DFT results

| Compound | Space group | Case | Theory | Remark | Result |
|---|---|---|---|---|---|
| monoclinic HfO2 | P21/c | Na on Hf's site, net spin 0 μB at charge -1 and 1 μB at charge -2 | DFT-HSE06 | one charge is never the lowest (negative U); the carrier changes its orbital on the way; one vibration describes it poorly; from an extrapolated curve; such barriers missed their lab check, and real ones can be far lower | classical capture barrier from the configuration-coordinate curves (electron capture at charge -1) 0.06 eV; Marcus capture barrier (electron capture at charge -1) 0.00 eV |
| low quartz (silicon dioxide) | - | Zn replacing Si, μ_tot(q = +2) = 2 μB, μ_tot(q = +1) = 1 μB | DFT-r2SCAN | it has rearranged away from the named sites; the same atoms are lower as another defect; the spin is unsure; the carrier changes its orbital on the way; one charge would lose its carrier to a band; from an extrapolated curve; such barriers missed their lab check, and real ones can be far lower | classical capture barrier from the configuration-coordinate curves (hole capture at charge +1) 0.74 eV; Marcus capture barrier (hole capture at charge +1) 0.72 eV |
| zinc blende Si0.5Ge0.5 | - | vacant Si site, ordered compound, not a random alloy, M_tot(q = 0) = 2 μB, M_tot(q = -1) = 3 μB, q = 0 in a local, not global, energy minimum | HISS | the spin is unsure; from an extrapolated curve; such barriers missed their lab check, and real ones can be far lower | classical capture barrier from the configuration-coordinate curves (hole capture at charge -1) 0.36 eV |
| monoclinic ZrO2 | P21/c | Os on Zr's site, net spin 1 μB at charge -1 and 0 μB at charge -2 | DFT-r2SCAN | the carrier changes its orbital on the way; such barriers missed their lab check, and real ones can be far lower | classical capture barrier from the configuration-coordinate curves (electron capture at charge -1) 0.05 eV; Marcus capture barrier (electron capture at charge -1) 0.04 eV |
| wurtzite GaN | P63mc | Cd on Ga's site next to a vacancy of N, net spin 1 μB at charge +1 and 0 μB at charge 0 | DFT-r2SCAN | one charge is never the lowest (negative U); such barriers missed their lab check, and real ones can be far lower | classical capture barrier from the configuration-coordinate curves (electron capture at charge +1) 0.71 eV; classical capture barrier from the configuration-coordinate curves (hole capture at charge 0) 0.13 eV |
| beta-silicon nitride | #176 | Sb replacing N, N site with Si coordination number 3 and average bond distance 1.74 Å, supercell moment 1 μB for charge +1, 0 μB for charge 0 | DFT-r2SCAN | it has rearranged away from the named sites; one charge is never the lowest (negative U); from an extrapolated curve; such barriers missed their lab check, and real ones can be far lower | classical capture barrier from the configuration-coordinate curves (hole capture at charge 0) 0.02 eV |
| InGaZnO4 (IGZO) | #10 | Li-vacancy pair (Li(Zn)–Va(In)), ordered-cation cell, In site, coordination number 6 (O), d_avg = 2.19 Å, M = 2 μB (q = -2), M = 1 μB (q = -3) | DFT-HSE06 | one charge is never the lowest (negative U); the pair isn't bound at some charges; from an extrapolated curve; such barriers missed their lab check, and real ones can be far lower | classical capture barrier from the configuration-coordinate curves (electron capture at charge -2) 0.02 eV; Marcus capture barrier (electron capture at charge -2) 0.04 eV; classical capture barrier from the configuration-coordinate curves (hole capture at charge -3) 0.06 eV; Marcus capture barrier (hole capture at charge -3) 0.02 eV |
| 4H-SiC | P63mc | Co on Si's site, on the hexagonal site of Si, net spin 0 μB at charge +1 and 1 μB at charge 0 | HISS | such barriers missed their lab check, and real ones can be far lower | classical capture barrier from the configuration-coordinate curves (hole capture at charge 0) 0.25 eV; Marcus capture barrier (hole capture at charge 0) 0.21 eV |